With transition-state theory on r2SCAN+rVV10, we obtain for the reaction TiCl4 → TiCl3* + Cl* at a full inhibitor layer of bis(dimethylamino)dimethylsilane (bound by SiMe2(NMe2)2 → SiC6H17N2* + ½ H2; 1.9 per nm²) on bare Ru(0001) (1.57 nm² cell, gas at 10 Pa) (remark: not checked against measurements; from a constrained structure, not a true saddle; the adsorbed precursor is ionized, so this holds only at about one per cell; the inhibitors move aside, over an unknown barrier; the rate leaves out the wait in a deeper state, so may be far too fast; the top may be a constrained point on the way into the layer; with estimated vibrations) a base-10 logarithm of the Arrhenius A factor for reaction from the adsorbed precursor state in s⁻¹ at 250 °C of 13.0 and a log10[k(250 °C)/s⁻¹] for the adsorbed precursor state reacting of 12.4. Calculations on the reaction AcOH → OAc* + H* (by O-H scission, opening one of the surface's Si-O bonds; AcOH = acetic acid) on methylated amorphous SiO2 (a model of SiOCH), with 2.8 Si-CH3 and 1.4 OH per nm² (1.45 nm² cell, gas at 10 Pa) with transition-state theory on r2SCAN+rVV10 (remark: this method missed its lab check on sticking probabilities; a lower, reacted state exists; one patch of a glass that a learned potential made; the slab may have a lower form; with estimated vibrations) yield a base-10 logarithm of the Arrhenius A factor for reaction from the adsorbed precursor state in s⁻¹ at 250 °C of 11.6 and a log10[k(250 °C)/s⁻¹] for the adsorbed precursor state reacting of -2.5. Calculations on the reaction MoOCl4 → MoOCl3* + Cl* on amorphous Al2O3 with 7.2 OH per nm² (1.11 nm² cell, gas at 10 Pa) with transition-state theory on r2SCAN+rVV10 (remark: this method missed its lab check on sticking probabilities; includes a surface proton's move; one patch of a glass that a learned potential made; the saddle may be that of another motion; the slab has a lower form; with estimated vibrations) yield a base-10 logarithm of the Arrhenius A factor for reaction from the adsorbed precursor state in s⁻¹ at 250 °C of 13.1 and a log10[k(250 °C)/s⁻¹] for the adsorbed precursor state reacting of 1.2. Calculations on the reaction Mo(CO)6 → MoC6O6(NH2)* (in which the surface's Si-N bond parts, with what it took from the surface in brackets) at a full inhibitor layer of butanal (bound by butanal → C4H8O*; 0.9 per nm²) on a-Si$_3$N$_4$ with 4.3 NH$_2$/nm² and 4.3 NH/nm² (1.16 nm² supercell, gas pressure 10 Pa) with transition-state theory on r2SCAN+rVV10 (remark: not checked against measurements; from a constrained structure, not a true saddle; its edge-sharing tetrahedra may be unusually reactive; one patch of a glass that a learned potential made; the slab has a lower form; with estimated vibrations) yield a base-10 logarithm of the Arrhenius A factor for reaction from the adsorbed precursor state in s⁻¹ at 250 °C of 12.2 and a log10[k(250 °C)/s⁻¹] for the adsorbed precursor state reacting of -1.7. Calculations on the reaction Hf(NMe2)4 → Hf(NMe2)3* + NMe2* (Hf(NMe2)4 = tetrakis(dimethylamido)hafnium) at a full inhibitor layer of trimethoxy(phenyl)silane (bound by SiPh(OMe)3 → SiC9H13O3* + ½ H2; 1.3 per nm²) on bare W(110) (1.48 nm² cell, gas at 10 Pa) with transition-state theory on r2SCAN+rVV10 (remark: not checked against measurements; with estimated vibrations) yield a base-10 logarithm of the Arrhenius A factor for reaction from the adsorbed precursor state in s⁻¹ at 250 °C of 8.2 and a log10[k(250 °C)/s⁻¹] for the adsorbed precursor state reacting of -1.9. With transition-state theory on r2SCAN+rVV10, we obtain for the reaction HexSH → SH* + C6H13* (HexSH = hexanethiol) on pristine (100) surface of TiN (1.16 nm² supercell, gas pressure 10 Pa) (remark: this method missed its lab check on sticking probabilities; crowded by its periodic images; with estimated vibrations) a base-10 logarithm of the Arrhenius A factor for reaction from the adsorbed precursor state in s⁻¹ at 250 °C of 12.8 and a log10[k(250 °C)/s⁻¹] for the adsorbed precursor state reacting of 4.0.